DFT results

PBEsol gives CaInAs (P6_3/mmc, no. 194) a formation energy per atom of -0.47 eV atom⁻¹.
r2SCAN gives MnFeCoNi5 (Pmm2, no. 25) (remark: doubtful: it includes the strain energy of another functional's geometry) a formation energy per atom of -0.15 eV atom⁻¹.
r2SCAN predicts that Ta2I (C2/m, no. 12) has a formation energy per atom of 0.50 eV atom⁻¹.
PBE predicts that ZrTaSi2 (R-3m, no. 166) has a formation energy per atom of -0.39 eV atom⁻¹.